Calculated properties

## europium manganese iron germanide EuMn$_{2}$Fe$_{2}$Ge$_{2}$ (#31)
PBE+U results
maximum spin magnetic moment on a single atom: 6.680 μ_B

## barium titanium ruthenium oxide Ba$_{2}$TiRuO$_{6}$ (#123), +1.5% isotropic strain within the (100) plane
rSCAN results
remark: doubtful
maximum spin magnetic moment on a single atom: 1.423 μ_B

## AlBiFe2O6 (R3), on the lattice of TiBiFe2O6
DFT (PBEsol) results
maximum spin magnetic moment on a single atom: 3.693 μ_B

## CrAgSSe (#160), under uniaxial strain of +1.5% in the [0001] direction
DFT (PBEsol) results
maximum spin magnetic moment on a single atom: 2.706 μ_B
ΔE vs. the undeformed cell: 1.267 meV atom⁻¹
tension-positive uniaxial stress: 1.477 GPa

## manganese zirconium titanium oxide Mn$_{2}$ZrTiO$_{6}$ (#146), under uniaxial strain of +0.5% in the [1-100] direction
DFT (PBEsol) results
maximum spin magnetic moment on a single atom: 3.967 μ_B
ΔE vs. the undeformed cell: 0.140 meV atom⁻¹
tension-positive uniaxial stress: 0.868 GPa

## CoPb (Pm-3m), on the lattice of CoSn
r2SCAN meta-GGA results
maximum spin magnetic moment on a single atom: 1.116 μ_B

## NaBe3CoF9 (Cc)
r2SCAN meta-GGA results
maximum spin magnetic moment on a single atom: 2.790 μ_B

## manganese chloride MnCl$_{2}$, nanosheet
HSE06 hybrid DFT results
remark: not the ground state
maximum spin magnetic moment on a single atom: 4.564 μ_B